{"formula": "BiBaLi4Sb", "sg": "P2/m", "xc": "hybrid DFT (HSE06)", "remark": "doubtful: it includes the strain energy of another functional's geometry", "ΔH_mix relative to Li4BaBi2 (R-3m) and Li4BaSb2 (R-3m) [meV per atom]": 1.035}